First-principles data

AlF_ads + H_ads → Al_ads + HF_ads on the (321) surface of molybdenum by rev-vdW-DF2 (remark: this method missed its lab check) => activation energy E_a (reference: reactants adsorbed separately) 2.20 eV
reaction H2O* + O* → 2 OH* on Si-terminated PtSi(011) (axes b < a < c) by rev-vdW-DF2 (remark: this method missed its lab check; the surface itself rearranges) => activation energy E_a (reference: reactants adsorbed separately) 0.01 eV
CH3CH2C(O)CHCHCHCH* + O* → CH3CHC(O)CHCHCHCH* + OH* step on the (111) surface of Ni by RPBE//rev-vdW-DF2 (remark: the barrier may be too low, as DFT didn't follow the whole path) => activation energy E_a (reference: reactants adsorbed separately) 0.75 eV
elementary step NH3(ads) + Cl(ads) → NH2(ads) + HCl(ads) on the Si-terminated (111) surface of NiSi2 by RPBE//rev-vdW-DF2 (remark: a lower minimum lies just before the saddle; the top lies below the separated reactants or products) => activation energy E_a (reference: reactants adsorbed separately) 0.96 eV
reaction step from Al(CH3)3* and RuCl2(CO)3* to Al(CH3)3Cl* and RuCl(CO)3* on the Ru(0001) facet by rev-vdW-DF2 (remark: this method missed its lab check; only an estimate, as no saddle converged; further bonds break past the saddle) => activation energy E_a (reference: reactants adsorbed separately) 0.52 eV
reaction RuF5* + AlCl2* → RuF4* + AlCl2F* on the Al-terminated RuAl(100) surface by r2SCAN+rVV10//rev-vdW-DF2 (remark: the same calculation in rev-vdW-DF2 missed its lab check) => activation energy E_a (reference: reactants adsorbed separately) 0.73 eV
Ti(NH2)Cl3* + H* → Ti(NH2)Cl2* + HCl* on TiN(100) (N/Ti termination) by RPBE//rev-vdW-DF2 (remark: freeing the products takes more than this barrier; only an estimate, as no saddle converged; a reactant or product has no intact minimum) => activation energy E_a (reference: reactants adsorbed separately) 1.98 eV
CH3NC(CH3)NCHO* + O* → CH3NC(CH3)NCO* + OH* step on the (111) surface of Cu by r2SCAN+rVV10//rev-vdW-DF2 (remark: the same calculation in rev-vdW-DF2 missed its lab check) => activation energy E_a (reference: reactants adsorbed separately) 1.42 eV
reaction Rh(hfac)(CO)2* + O* → Rh(hfac)(CO)* + CO2* on Rh(111), hfac: hexafluoroacetylacetonate by r2SCAN+rVV10//rev-vdW-DF2 (remark: the same calculation in rev-vdW-DF2 missed its lab check; the saddle is only one stage's, and another may be higher; DFT didn't follow the whole path; the slab's lower magnetic state isn't used) => activation energy E_a (reference: reactants adsorbed separately) 1.46 eV
the reaction NH* + O* → OH* + N* on Mo/Si-terminated tetragonal MoSi2(110) by rev-vdW-DF2 (remark: this method missed its lab check) => activation energy E_a (reference: reactants adsorbed separately) 1.20 eV
reaction HCl* + O* → OH* + Cl* on Ru/Si-terminated CsCl-type RuSi(110) by r2SCAN+rVV10//rev-vdW-DF2 (remark: the same calculation in rev-vdW-DF2 missed its lab check) => activation energy E_a (reference: reactants adsorbed separately) 0.09 eV
reaction step from IrF6* and BH2* to IrF5* and BH2F* on the Ir(111) facet by optB88-vdW//rev-vdW-DF2 (remark: the same calculation in rev-vdW-DF2 missed its lab check; a reactant or product has no intact minimum; further bonds break past the saddle) => activation energy E_a (reference: reactants adsorbed separately) 0.39 eV
reaction HI* + O* → OH* + I* on Al-terminated θ-CuAl2(001) by RPBE//rev-vdW-DF2 => activation energy E_a (reference: reactants adsorbed separately) 0.12 eV
surface step AlH(CH3)2* + CoCl2* → AlH(CH3)2Cl* + CoCl* on the Al/Co-terminated (110) face of CoAl by RPBE//rev-vdW-DF2 (remark: the program warned about an electronic state; close to its periodic image, so may depend on the cell's size; only an estimate, as no saddle converged; further bonds break past the saddle) => activation energy E_a (reference: reactants adsorbed separately) 0.25 eV
Ir(CH3)F5* + H* → IrF5* + CH4* on IrAl(110) (Al/Ir termination) by RPBE//rev-vdW-DF2 (remark: only an estimate, as no saddle converged) => activation energy E_a (reference: reactants adsorbed separately) 1.01 eV
elementary step Si3H8(ads) + Br(ads) → SiH3SiH2SiH2(ads) + HBr(ads) on the Si-terminated (110) surface of Mo3Si by r2SCAN+rVV10//rev-vdW-DF2 (remark: the same calculation in rev-vdW-DF2 missed its lab check) => activation energy E_a (reference: reactants adsorbed separately) 1.05 eV
the reaction Ti(CH3)Cl3* + AlCl2* → Ti(CH3)Cl2* + AlCl3* on Al-terminated γ-TiAl(110) by RPBE//rev-vdW-DF2 => activation energy E_a (reference: reactants adsorbed separately) 0.48 eV
reaction of adsorbed Al(CH3) with adsorbed H to form adsorbed Al and adsorbed CH4 on Al-terminated Al3Ti(110) by r2SCAN+rVV10//rev-vdW-DF2 (remark: the same calculation in rev-vdW-DF2 missed its lab check; a lower path, on which other bonds change too, may exist) => activation energy E_a (reference: reactants adsorbed separately) 1.91 eV
the reaction Ta(NH)Cl4* + H* → Ta(NH)Cl3* + HCl* on N-terminated ε-TaN(10-11) by optB88-vdW//rev-vdW-DF2 (remark: the same calculation in rev-vdW-DF2 missed its lab check; a bond is so stretched that an adsorbate may be little more than its pieces; the barrier may be far too high, as the path may not begin at the reactant's lowest pose; only an estimate, as no saddle converged; a reactant or product has no intact minimum) => activation energy E_a (reference: reactants adsorbed separately) 2.48 eV
elementary step NbI2(ads) + H(ads) → NbI(ads) + HI(ads) on the Si-terminated (10-12) surface of NbSi2 by RPBE//rev-vdW-DF2 (remark: the surface itself rearranges; a lower path, on which other bonds change too, may exist) => activation energy E_a (reference: reactants adsorbed separately) 2.02 eV
TiSi(210) surface step from NH3* + Br* to NH2* + HBr* (reaction on the Si-terminated slab, bulk cell b < c < a) by RPBE//rev-vdW-DF2 => activation energy E_a (reference: reactants adsorbed separately) 1.90 eV
formation of Mo(NH)I* and HI* from Mo(NH)I2* and H* on the (001) facet of β-Mo2N terminated by both molybdenum and nitrogen by rev-vdW-DF2 (remark: this method missed its lab check; the program warned about an electronic state; only an estimate, as no saddle converged) => activation energy E_a (reference: reactants adsorbed separately) 2.18 eV
the reaction Al(CH3CH(CH2)CH3)3Cl* + Ta(CH3)3Cl* → Al(CH3CH(CH2)CH3)2Cl* + Ta(CH3CH(CH2)CH3)(CH3)3Cl* on Al-terminated Al3Ta(110) by r2SCAN+rVV10//rev-vdW-DF2 (remark: the same calculation in rev-vdW-DF2 missed its lab check) => activation energy E_a (reference: reactants adsorbed separately) 2.52 eV